First-principles data

## AlN, Al-site Co, charge -2, spin 1, about C1 symmetry, nucleus: Al with 4 N at 1.81 to 1.92 Å, 3.02 Å from the atom with the most spin
DD-PBE0 on HSE06 geometries results
remark: the isotropic part lacks core polarization
isotropic component of the aluminum-27 hyperfine interaction: 4.06 MHz
b(²⁷Al) = (A_∥ − A_iso)/2: 0.71 MHz

## α-Al2O3, Al-site Sc, charge -1, spin 1/2, about C1 symmetry, nucleus: Al with 6 O at 1.84 to 2.00 Å, 2.85 Å from the atom with the most spin
PBEsol on HSE06 geometries results
remark: the isotropic part lacks core polarization
isotropic component of the aluminum-27 hyperfine interaction: 29.2 MHz
b(²⁷Al) = (A_∥ − A_iso)/2: 0.37 MHz